Simulation summary

Cr3Nb2C4 [R-3m, no. 166]
functional: r²SCAN
formation energy per atom: -0.24 eV/atom

Nb4FeTe4 [Ibam, no. 72], double counting: fixed, bands: r2scan, kelvin: 600
functional: r²SCAN+DMFT at 600 K with a fixed double counting, paramagnetic
charge gap of the paramagnetic DMFT solution: 0.0 eV
ratio of the DMFT effective mass to the band mass: 1.30
maximum DMFT instantaneous local moment √⟨m_z²⟩: 1.82 μB

Ni2Sr2KO6 [C2/c, no. 15]
functional: r²SCANh
calculated VBM–CBM gap: 2.01 eV

Ba2PI [R-3m, no. 166]
functional: diffusion Monte Carlo on cohesion (with LDA's fixed nodes)
cohesive energy E_coh from diffusion quantum Monte Carlo: 3.88 eV/atom